[r2SCAN molecular dynamics] monolayer of MoS2, then modified (S replaced by 2 O: 2.9 per nm²), recoil ejection of S from the surface, single trajectory, S bonded to 4 Mo atoms of the slab and 2.17 Å lower than the highest atom, given 7.75 eV of kinetic energy along the outward normal, 1.40 nm² supercell, T = 0 K: normal kinetic energy of the S atom at 106.12 fs = 0.75 eV, normal kinetic energy of the S atom at 130.12 fs = 0.83 eV, normal kinetic energy of the S atom at 151.12 fs = 0.87 eV, normal kinetic energy of the S atom at 172.12 fs = 0.87 eV